We ran r2SCAN+rVV10 on MoNi2ZnP3 in R3m, rhombohedral and found that its formation energy per atom is -0.39 eV/atom.
When CuTiTaO5 in P2_1/c, monoclinic is calculated with r²SCAN, the shear modulus is 36 GPa and the Young modulus is 94 GPa.
When TiSeF8 in Pna2_1, orthorhombic is calculated with r2SCAN+rVV10, the density is 3.29 g/cm3, the E_hull (compound itself excluded from the hull) is -3 meV per atom and the cohesive energy is 4.22 eV/atom.
When ordered W0.5Mo0.5S4 in P1, triclinic is calculated with r2SCAN+rVV10, the net spin moment is 0.00 μB per atom.
When potassium amide in P2_1/m, monoclinic is calculated with diffusion Monte Carlo on cohesion (with LDA's fixed nodes), the E_coh (DMC) is 3.06 eV/atom.
We ran HSE06 on ordered CaMg0.75Cd0.25AsI in P-3m1, trigonal and found that its computed bandgap is 2.23 eV.
We ran r2SCAN+rVV10 on ScZnPS (01-11) in P3m1, trigonal (remark: may be polar) and found that its surface energy per unit area is 0.85 J/m².
We ran r²SCAN on WIr in Pnma, orthorhombic and found that its K_0 is 357 GPa.